DFT results

Q: What does PBEsol give for BaPt₂Al₂ [P4/nmm, no. 129] (remark: without LO-TO splitting)?
A: The highest phonon wavenumber at q = 0 (without LO–TO splitting) is 297 cm-1.

Task: estimate the PET-OMat-S (machine-learned potential) result for Ag substituting for Au (4-fold site) in BaAu2GaSi [Cmme] (1 in 12).
Answer: ΔE_sub 0.48 eV

Q: What does LC-ωPBE give for substitutional Sn on the Bi site in Cs₂LiBi [Cmcm, no. 63] (1 out of 8)?
A: The total magnetization of the cell is 1 μ_B and the largest local magnetic moment (spin contribution) is 0.236 μ_B.

Task: estimate the r2SCAN result for PdSi₃P₄ [I4̄2m, no. 121].
Answer: cell length a 5.256 Å and unit-cell edge length c 10.54 Å

Task: estimate the PET-MAD-S 1.6 (machine-learned potential) result for Zn substituting for Pd (site 2 of 3) in Zr3Pd4 [R-3] (1 in 16).
Answer: ΔE_sub 0.72 eV

Q: What does HSEsol give for InGaS₂Se [Cmc2₁, no. 36]?
A: The theoretical minimum direct band gap is 2.557 eV.

Q: What does PBEsol give for a (112̄0) slab of Co₂PdNi₄ [R3̄m, no. 166] (6.3 Å thick film)?
A: The magnetic moment is 0.98 μB/atom.

Task: estimate the r2SCAN result for B substituting for C (site 1 of 2) in NaLa2C3O9F [P-6m2] (1 in 9).
Answer: total magnetization of the cell 1 μ_B and largest local magnetic moment (spin contribution) 0.202 μ_B

Task: estimate the HSE12s result for a (110) slab of Y₂Ni₃ [Cmce, no. 64] (8.8 Å thick film).
Answer: electron work function 3.27 eV

Task: estimate the HSE06 result for HfZrRuCo [F4̄3m, no. 216].
Answer: DOS near E_F (about ±0.2 eV) 0.288 states/eV per atom, spin polarization near E_F 51.86 % and largest local magnetic moment (spin contribution) 1.723 μ_B

Task: estimate the PBEsol result for a neutral F interstitial defect in Ca₆FeN₅ [P6₃/mcm, no. 193] (24 atoms/cell).
Answer: DOS near E_F (about ±0.4 eV) 0.305 states/eV per atom, spin polarization near E_F 9.33 %, total magnetization of the cell 4.973 μ_B and largest local magnetic moment (spin contribution) 1.840 μ_B

Task: estimate the B1WC result for substitutional Fe on the Mg site (4-fold site) in low-pressure Mg₃BN₃ (1 out of 18).
Answer: theoretical largest E_g near the Fermi energy 1.300 eV, total magnetization of the cell 4 μ_B and largest local magnetic moment (spin contribution) 3.432 μ_B

Q: What does r2SCAN give for substitutional As on the S site in Cd₃O₂S [Cc, no. 9] (1 out of 6)?
A: The total magnetization of the cell is 1 μ_B and the largest local magnetic moment (spin contribution) is 0.385 μ_B.

Q: What does vdW-DF-cx give for substitutional Ta on the Ti site (site 5 of 5) in Ti₇VSi₈ [Pmmm, no. 47] (1 out of 14) (remark: doubtful: it includes the strain energy of another functional's geometry)?
A: The ΔE_sub is 0.69 eV.

Task: estimate the TPSSh result for RbK₃Ag₂Sb₂ [Pm, no. 6].
Answer: theoretical largest E_g near the Fermi energy 1.646 eV and theoretical gap between the highest occupied and lowest unoccupied levels 1.646 eV

Task: estimate the r2SCAN result for the (110) surface of Co2Ni3As2 [Ibam] (10.0 Å film).
Answer: mean nearest-neighbor separation 2.327 Å, slab thickness d between the centres of the outermost atoms 8.932 Å and shortest interatomic distance 2.244 Å

Q: What does GW (G0W0 from r²SCAN) give for Be₂Si₂NAs₃ [C2, no. 5]?
A: The theoretical E_g is 1.52 eV.

Q: What does N12 give for a (101̄0) slab of C14 Laves phase BaMg₂ (5.7 Å thick film)?
A: The DOS near E_F (about ±0.2 eV) is 1.047 states/eV per atom.

Q: What does DD-RSH-CAM give for substitutional Sb on the Si site in andalusite (Al₂SiO₅) (1 out of 4) (remark: doubtful: differences from other cells or methods may come from unequal k-meshes, smearings or other settings)?
A: The largest local magnetic moment (spin contribution) is 0.175 μ_B.

Task: estimate the r²SCAN+rVV10 result for substitutional Fe on the Ge site in Mn₂Ge [P6₃/mmc, no. 194] (1 out of 12).
Answer: DOS near E_F (about ±0.4 eV) 0.572 states/eV per atom, spin polarization near E_F -21.82 %, total magnetization of the cell 80.91 μ_B and largest local magnetic moment (spin contribution) 3.551 μ_B

Q: What does PBEsol give for YInS₂ [R3m, no. 160]?
A: The compression modulus is 46 GPa.

Task: estimate the PBEsol result for substitutional Mg on the Ta site in TaCr₂ [Fd3̄m, no. 227] (1 out of 8).
Answer: DOS near E_F (about ±0.4 eV) 0.815 states/eV per atom

Q: What does SevenNet-l3i5 (machine-learned potential) give for a neutral Mn-on-Si antisite (5-fold site) in LaYMn4Si4 [P4/mmm] (30-atom cell, from the pure elements)?
A: The E_f is 1.69 eV.

Q: What does r2SCAN give for Ru substituting for Mo in A15 Mo3Al [Pm-3n] (1 in 24)?
A: The ΔE_sub is 0.10 eV.

Task: estimate the PET-OMat-S (machine-learned potential) result for Zr₃FeAl₃Si₂ [P6̄2m, no. 189].
Answer: lowest zone-centre optic mode frequency (negative when imaginary) 134.7 cm-1

Task: estimate the rev-vdW-DF2 result for RbSb2Se4 [P-1].
Answer: theoretical largest E_g near the Fermi energy 0.974 eV and theoretical gap between the highest occupied and lowest unoccupied levels 0.974 eV

Task: estimate the HSE06 result for a (101) slab of Sr₆Sb₃O₂ [I4/mmm, no. 139] (4.9 Å thick film).
Answer: electron work function 3.12 eV

Task: estimate the HSE06 result for Mn substituting for W in hexagonal WC [P-6m2] (1 in 18).
Answer: DOS near E_F (about ±0.4 eV) 0.092 states/eV per atom

Task: estimate the PBEsol result for a neutral Mn-site vacancy in a sheet of MnS₂ (36-atom supercell, Mn-rich conditions).
Answer: E_f 4.16 eV

Task: estimate the r²SCAN+rVV10 result for a neutral Pd vacancy (next to 2 Se and 4 Te) in Pd2Te3Se [P21] (24-atom cell).
Answer: mean outward relaxation of the nearest neighbours around the defect 0.034 Å and largest displacement of a host atom 0.145 Å

Q: What does r2SCAN give for ZrCu₂Si₂ [Fmmm, no. 69]?
A: The DOS near E_F (about ±0.4 eV) is 0.235 states/eV per atom.

Task: estimate the PBEsol result for a neutral Au-on-Ag antisite (next to 9 Ag and 3 Au) in Au₂Ag₂In [R3m, no. 160] (35 atoms/cell).
Answer: DOS near E_F (about ±0.4 eV) 0.319 states/eV per atom